Q: What does r²SCAN give for V4CoSe8 in C2/m (on the lattice of Ti4CoSe8)?
A: The total magnetic moment per atom is 0.5 Bohr magnetons per atom.

Task: estimate the r2SCAN+D3(BJ) result for antimony selenide bromide in P6_3mc, no. 186.
Answer: heat of formation -0.5 eV atom⁻¹

Task: estimate the r²SCAN result for NaLaTl2I6 in R3, no. 146.
Answer: isotropic shear modulus μ (Hill approximation) 3.93 GPa, Hill-averaged Young's modulus 10.75 GPa, stiffness matrix element C11 20.13 GPa, stiffness matrix element C12 13.83 GPa and stiffness matrix element C13 10.67 GPa

Task: estimate the r²SCAN result for TaNi4Al5 in P4/mmm, no. 123 (+0.5% biaxial strain in the (001) plane).
Answer: lattice strain perpendicular to the (001) planes -0.599 %

Q: What does LDA give for Ta3MoSi2 in Fmm2?
A: The electronic density of states near the Fermi level (within about 0.2 eV) is 0.800 states/eV per atom.

Q: What does r²SCAN give for MnH2 in I4/mmm (remark: not the ground state)?
A: The volume is 7 Å3/atom.

Task: estimate the PBEsol result for LaPtCuIn2 in P4/nmm.
Answer: heat of formation -0.5 eV atom⁻¹

Task: estimate the vdW-DF result for TiW2Mn in P4/nmm, no. 129.
Answer: electronic density of states near the Fermi level (within about 0.2 eV) 0.605 states/eV per atom

Q: What does r²SCAN give for InGa6N4As3 in R3m, no. 160?
A: The volume is 17 Å3/atom.

Task: estimate the r2SCAN+rVV10 result for Ge2N2O in Imm2.
Answer: calculated smallest valence-to-conduction band gap at the same k-point 3.619 eV

Task: estimate the MACE-MPA-0 (machine-learned potential) result for Ca3SiO in Pnma, no. 62 (-1.5% uniaxial strain along [100]).
Answer: E_strained − E_unstrained 1.631 meV atom⁻¹ and longitudinal stress in uniaxial tension (+) or compression (−) -1.623 GPa

Q: What does PBEsol give for Li2SrSnSe4 in I-42m, no. 121?
A: The heat of formation is -1.1 eV atom⁻¹.

Task: estimate the HSEsol+SOC result for Sc4Ag2AuAl in R-3m, no. 166.
Answer: calculated E_gap 0.0 eV

Task: estimate the r²SCAN result for Ni2GeSi in Pmc21 (-0.8% uniaxial strain along [100]).
Answer: unit cell dimension a 3.351 angstrom, b lattice parameter 5.725 angstrom, lattice parameter c 5.244 angstrom, density ρ 7.200 g/cm3, mean NN distance 2.292 angstrom and d_min(Ni–first shell) 2.268 angstrom

Task: estimate the N12 result for SrCuSe2 in Cmcm, no. 63.
Answer: electronic density of states near the Fermi level (within about 0.2 eV) 0.153 states/eV per atom

Task: estimate the r²SCAN result for Fe6PtPd in C2/m (C2/m order) (remark: doubtful: it relaxed to a cell whose proportions differ from the given one's by over 8%).
Answer: electronic density of states near the Fermi level (within about 0.4 eV) 0.699 states/eV per atom, spin polarisation of the electronic states near the Fermi level -63.39 % and maximum site-projected spin moment 3.114 μ_B

Task: estimate the SevenNet-l3i5 (machine-learned potential) result for CoNiCu2 in P-6m2, no. 187.
Answer: volume 11 Å3/atom

Task: estimate the LDA result for K2PtI3Br in Amm2, no. 38.
Answer: volume 35 Å3/atom

Task: estimate the r²SCAN result for Ce2Se2BrCl in P-4m2 (+1% uniaxial strain along [001]).
Answer: total magnetic moment per atom 0.3 Bohr magnetons per atom

Task: estimate the Stillinger-Weber (force field) result for ZnHgSe2 in P-4m2, no. 115.
Answer: stiffness matrix element C44 24.33 GPa, Poisson's ratio ν_H in the Hill approximation 0.329, longitudinal acoustic velocity (polycrystalline average) 3.568 km s⁻¹, transverse acoustic velocity v_T in polycrystalline form 1.802 km s⁻¹ and Debye temperature (elastic) 204.8 K

Q: What does SevenNet-0 (machine-learned potential) give for MnPd2 in C2/m, no. 12?
A: The bulk modulus B is 107 GPa.

Task: estimate the r²SCAN result for Ca6SnSiO2 in P4/mmm, no. 123 (-2.4% biaxial strain in the (110) plane).
Answer: volume 21 Å3/atom

Task: estimate the r²SCAN result for LiCa2AgCl6 in R3, no. 146 (-1% biaxial strain in the (0001) plane) (remark: doubtful).
Answer: m_h* (harmonic average over directions) 4.218 m0

Task: estimate the r²SCAN result for Zr3N in P6_322, no. 182 (on the lattice of Zr3O).
Answer: calculated E_gap 0.0 eV